crystal  functional  remark  result
I-42d AgAlTe2(101) on R-3m Bi2Te3(0001)  r2SCAN+rVV10  -  W<sub>sep</sub> 0.210 J m⁻²; shortest interatomic distance across the interface 2.95 Å; interfacial dipole 0.202 eV
P2<sub>1</sub>3 PtAl (100)/R-3c LaCuO<sub>3</sub> (01-12) stack  r2SCAN+rVV10  -  W<sub>sep</sub> 3.99 J m⁻²; shortest interatomic distance across the interface 1.75 Å; work function difference (film minus the substrate) -1.82 eV
I41/amd Mo2N(101) on P-421c Pd4S(100)  r2SCAN+rVV10  -  W<sub>sep</sub> 4.97 J m⁻²; shortest interatomic distance across the interface 2.52 Å; work function difference (film minus the substrate) -1.31 eV
Fm-3m Rh (100)/Pnma CaSnO<sub>3</sub> (100) stack  r2SCAN+rVV10  this method failed a lab check: work of separation  W<sub>sep</sub> 2.41 J m⁻²
Fm-3m KCl (110)/P-62m NaO (10-10) stack  r2SCAN+rVV10  -  W<sub>sep</sub> 1.00 J m⁻²; shortest interatomic distance across the interface 2.55 Å; interfacial dipole 0.0755 eV
Fm-3m Li<sub>2</sub>O (111)/Fd-3m MgAl<sub>2</sub>O<sub>4</sub> (111) stack  r2SCAN+rVV10  -  W<sub>sep</sub> 2.90 J m⁻²; shortest interatomic distance across the interface 1.71 Å; interfacial dipole 0.472 eV
Pnma SrNbO3(010) on C2/m CuAl(001)  r2SCAN+rVV10  -  W<sub>sep</sub> 2.22 J m⁻²; shortest interatomic distance across the interface 1.91 Å; work function difference (film minus the substrate) -2.00 eV
Fm-3m K2Pt(111) on R-3c Al2O3(0001), fit 2  r2SCAN+rVV10  -  W<sub>sep</sub> 1.16 J m⁻²; shortest interatomic distance across the interface 2.52 Å; interfacial dipole -2.21 eV
Fd-3m LaRh<sub>2</sub> (111)/P4/mmm NbIr (110) stack  r2SCAN+rVV10  -  W<sub>sep</sub> 3.46 J m⁻²; shortest interatomic distance across the interface 2.42 Å; work function difference (film minus the substrate) -1.57 eV
Pbca HfO<sub>2</sub> (010)/P-1 HfZrO<sub>4</sub> (001) [baddeleyite (001)] stack, coincidence cell 2  r2SCAN+rVV10  -  W<sub>sep</sub> 3.25 J m⁻²; shortest interatomic distance across the interface 2.06 Å; interfacial dipole 0.399 eV
Fm-3m Rb<sub>2</sub>O (110)/P4<sub>2</sub>/mnm SnO<sub>2</sub> (110) stack  r2SCAN+rVV10  -  W<sub>sep</sub> 1.84 J m⁻²; shortest interatomic distance across the interface 2.01 Å; interfacial dipole -4.19 eV
I4<sub>1</sub>/amd HfSiO<sub>4</sub> (100)/Fm-3m Na<sub>2</sub>O (111) stack  r2SCAN+rVV10  -  W<sub>sep</sub> 0.828 J m⁻²; shortest interatomic distance across the interface 1.88 Å; interfacial dipole 2.92 eV